PBEsol+DMFT predicts that Au2Cu2Ni5 (Immm, #71) has a largest lasting moment of a d shell in the paramagnet of 0.338 μB, a largest instantaneous moment of a d shell of 1.019 μB and a mass enhancement of the quasiparticles of 2.384.